First-principles data

Calculations on wurtzite AlN with Sc on 41.7% of the cation sites (stress-free, one quasi-random Al28Sc20N48 cell) with HSE06 (remark: the same calculation in r2SCAN+rVV10 missed its lab check; functionals disagree widely) yield an electromechanical coupling coefficient k_t² of 28.4 %.
With LDA, we obtain for wurtzite Ga0.75Sc0.25N with Al on 8.33% of the cation sites (stress-free, one quasi-random Ga32Sc12Al4N48 cell) (remark: not checked against measurements) an electromechanical coupling coefficient k_t² of 8.6 %.
With LDA, we obtain for wurtzite GaN with Lu on 16.7% of the cation sites ((0001) film at -2% biaxial strain, one quasi-random Ga40Lu8N48 cell) (remark: not checked against measurements) an electromechanical coupling coefficient k_t² of 1.9 %.
With r2SCAN+rVV10, we obtain for wurtzite-type GaN with ytterbium substituted on 16.7% of the cation sites (zero pressure, one Ga<sub>40</sub>Yb<sub>8</sub>N<sub>48</sub> SQS) (remark: not checked against measurements) an electromechanical coupling coefficient k_t² of 5.3 %.
Calculations on wurtzite-type AlN with boron substituted on 12.5% of the cation sites (zero pressure, one Al<sub>42</sub>B<sub>6</sub>N<sub>48</sub> SQS) with r2SCAN+rVV10 (remark: this method missed its lab check) yield an electromechanical coupling coefficient k_t² of 4.5 %.
With r2SCAN+rVV10, we obtain for O-doped wurtzite Al<sub>0.75</sub>Sc<sub>0.25</sub>N with O on 6.25% of anion sites and charge-compensating vacancies on 2.08% of cation sites (film orientation (0001), 0% biaxial strain, Al<sub>35</sub>Sc<sub>12</sub>N<sub>45</sub>O<sub>3</sub> simulation cell, one quasi-random structure) (remark: this method missed its lab check) an electromechanical coupling coefficient k_t² of 14.1 %.
Calculations on wurtzite Al0.75Sc0.25N with Ga on 8.33% of the cation sites ((0001) film at +1% biaxial strain, one quasi-random Al32Sc12Ga4N48 cell) with LDA (remark: the same calculation in r2SCAN+rVV10 missed its lab check) yield an electromechanical coupling coefficient k_t² of 22.4 %.
With r2SCAN+rVV10, we obtain for wurtzite AlN alloyed with Zn and Ge at 8.33% and 8.33% of the cation sites, respectively (zero pressure, one Al<sub>40</sub>Zn<sub>4</sub>Ge<sub>4</sub>N<sub>48</sub> SQS) (remark: this method missed its lab check) an electromechanical coupling coefficient k_t² of 5.5 %.
With r2SCAN, we obtain for wurtzite AlN alloyed with Mg and Hf at 8.33% and 8.33% of the cation sites, respectively (film orientation (0001), +3% biaxial strain, Al<sub>40</sub>Mg<sub>4</sub>Hf<sub>4</sub>N<sub>48</sub> simulation cell, one quasi-random structure) (remark: the same calculation in r2SCAN+rVV10 missed its lab check) an electromechanical coupling coefficient k_t² of 23.8 %.
With PBEsol, we obtain for wurtzite-type AlN with lutetium substituted on 16.7% of the cation sites (film orientation (0001), 0% biaxial strain, Al<sub>40</sub>Lu<sub>8</sub>N<sub>48</sub> simulation cell, one quasi-random structure) (remark: the same calculation in r2SCAN+rVV10 missed its lab check) an electromechanical coupling coefficient k_t² of 12.2 %.
With HSE06, we obtain for wurtzite GaN alloyed with Mg and Ta at 16.7% and 8.33% of the cation sites, respectively (zero pressure, one Ga<sub>36</sub>Mg<sub>8</sub>Ta<sub>4</sub>N<sub>48</sub> SQS) (remark: not checked against measurements) an electromechanical coupling coefficient k_t² of 3.3 %.
With PBEsol, we obtain for wurtzite AlN alloyed with Ca and Ti at 16.7% and 16.7% of the cation sites, respectively (film orientation (0001), -1% biaxial strain, Al<sub>32</sub>Ca<sub>8</sub>Ti<sub>8</sub>N<sub>48</sub> simulation cell, one quasi-random structure) (remark: the same calculation in r2SCAN+rVV10 missed its lab check) an electromechanical coupling coefficient k_t² of 6.5 %.
With PBEsol, we obtain for wurtzite-type GaN with yttrium substituted on 16.7% of the cation sites (film orientation (0001), +3% biaxial strain, Ga<sub>40</sub>Y<sub>8</sub>N<sub>48</sub> simulation cell, one quasi-random structure) (remark: not checked against measurements) an electromechanical coupling coefficient k_t² of 10.9 %.
With HSE06, we obtain for wurtzite-type Ga<sub>0.75</sub>Sc<sub>0.25</sub>N with boron substituted on 16.7% of the cation sites (zero pressure, one Ga<sub>28</sub>Sc<sub>12</sub>B<sub>8</sub>N<sub>48</sub> SQS) (remark: not checked against measurements) an electromechanical coupling coefficient k_t² of 6.3 %.
With r2SCAN+rVV10, we obtain for wurtzite-type GaN with indium substituted on 41.7% of the cation sites (zero pressure, one Ga<sub>28</sub>In<sub>20</sub>N<sub>48</sub> SQS) (remark: not checked against measurements) an electromechanical coupling coefficient k_t² of 3.0 %.
Calculations on wurtzite AlN alloyed with Zn and V at 8.33% and 4.17% of the cation sites, respectively (zero pressure, one Al<sub>42</sub>Zn<sub>4</sub>V<sub>2</sub>N<sub>48</sub> SQS) with PBEsol (remark: the same calculation in r2SCAN+rVV10 missed its lab check) yield an electromechanical coupling coefficient k_t² of 6.5 %.
With r2SCAN+rVV10, we obtain for wurtzite-type GaN with scandium substituted on 41.7% of the cation sites (film orientation (0001), -3% biaxial strain, Ga<sub>28</sub>Sc<sub>20</sub>N<sub>48</sub> simulation cell, one quasi-random structure) (remark: not checked against measurements) an electromechanical coupling coefficient k_t² of 2.7 %.
With r2SCAN, we obtain for wurtzite-type AlN with indium substituted on 8.33% of the cation sites (film orientation (0001), -1% biaxial strain, Al<sub>44</sub>In<sub>4</sub>N<sub>48</sub> simulation cell, one quasi-random structure) (remark: the same calculation in r2SCAN+rVV10 missed its lab check) an electromechanical coupling coefficient k_t² of 4.4 %.
Calculations on wurtzite ZnO alloyed with Li and Ga at 4.17% and 4.17% of the cation sites, respectively (zero pressure, one Zn<sub>44</sub>Li<sub>2</sub>Ga<sub>2</sub>O<sub>48</sub> SQS) with r2SCAN+rVV10 (remark: not checked against measurements) yield an electromechanical coupling coefficient k_t² of 8.9 %.
Calculations on wurtzite-type GaN with scandium substituted on 33.3% of the cation sites (film orientation (0001), -1% biaxial strain, Ga<sub>32</sub>Sc<sub>16</sub>N<sub>48</sub> simulation cell, one quasi-random structure) with r2SCAN+rVV10 (remark: not checked against measurements) yield an electromechanical coupling coefficient k_t² of 6.5 %.
Calculations on wurtzite AlN with Ca on 16.7% of the cation sites and Ti on 16.7% of the cation sites (stress-free, one quasi-random Al32Ca8Ti8N48 cell) with LDA (remark: the same calculation in r2SCAN+rVV10 missed its lab check) yield an electromechanical coupling coefficient k_t² of 10.2 %.
Calculations on wurtzite-type Al<sub>0.83</sub>Sc<sub>0.17</sub>N with indium substituted on 12.5% of the cation sites (zero pressure, one Al<sub>34</sub>Sc<sub>8</sub>In<sub>6</sub>N<sub>48</sub> SQS) with r2SCAN+rVV10 (remark: this method missed its lab check) yield an electromechanical coupling coefficient k_t² of 10.3 %.
Calculations on wurtzite-type Al<sub>0.83</sub>Sc<sub>0.17</sub>N with lutetium substituted on 4.17% of the cation sites (zero pressure, one Al<sub>38</sub>Sc<sub>8</sub>Lu<sub>2</sub>N<sub>48</sub> SQS) with r2SCAN+rVV10 (remark: this method missed its lab check) yield an electromechanical coupling coefficient k_t² of 12.7 %.
Calculations on wurtzite-type GaN with scandium substituted on 25% of the cation sites (film orientation (0001), -2% biaxial strain, Ga<sub>36</sub>Sc<sub>12</sub>N<sub>48</sub> simulation cell, one quasi-random structure) with LDA (remark: not checked against measurements) yield an electromechanical coupling coefficient k_t² of 2.9 %.